Simulation summary

Calculations on the reaction Si-O + HCl → Si-Cl + H-O of one molecule with one Si-O bond in glassy Si$_2$N$_2$O (site selected as typical, Si–O distance 1.64 Å, first shell of 1 O and 3 N for the attacked Si and 2 Si for the leaving O, Si–O–Si = 126°) with r2SCAN+rVV10 (remark: this method missed its lab check on reaction energies; a learned potential made the glass; other bonds change too) yield a reaction energy relative to the gas-phase molecule and the pristine glass (negative = exothermic) of 1.15 eV. With r2SCAN+rVV10, we obtain for hydroxylated α-Al2O3(0001), with 15.3 bridging OH per nm² (remark: a thin slab's edges, which may be those of its other face) a valence band maximum relative to vacuum of -5.56 eV. Calculations on As on B's site in zinc-blende BP (F-43m) (charge +2) with PBEsol (remark: from a small supercell, whose images affect the defect strongly) yield an arsenic–phosphorus distance for the 4 closest phosphorus neighbors of 2.23 Å and a longitudinal force constant Φ$_L$(As–P) for the 4 P atoms nearest to As of 12.5 eV/Å². Calculations on the intermediate in the aqueous oxidation of the Si-Ge bond of Si(GeH3)(OH)2-GeH3 (a cluster model of SiGe) by H2O2 with HCl (3 further explicit waters, etchant at 1 mol/L, its parts already together, multistep oxidation; at this point: adduct) with ωB97M-V/SMD//B3LYP-D4 yield a Si-Ge Wiberg bond order (bond to the leaving group) of 0.90, an IAO atomic charge at the Si centre of 1.11 e and an IAO charge q(Ge) of the leaving atom of 0.18 e.